Q: What does DFT-r2SCAN give for Zn₄OF₆ (P4₂/nmc, #137)?
A: The energy above hull is 41 meV/atom, the cohesive energy is 3.65 eV/atom and the density is 5.45 g/cm³.